| crystal | method | Zr-C bond length in the transition state (breaking bond) [Å] | absolute value of the transition-state imaginary frequency, frozen slab [cm-1] | transition-state net Bader charge of the adsorbate [e] | ΔZPE‡ (forward) [eV] |
|---|---|---|---|---|---|
| reaction Zr(cyclo[CCHCHCHCH])CpCl2* → ZrCpCl2* + cyclo[CCHCHCHCH]* on Al-terminated D023-ZrAl3(110) | rev-vdW-DF2 | 3.47 | 64 | -1.79 | -0.02 |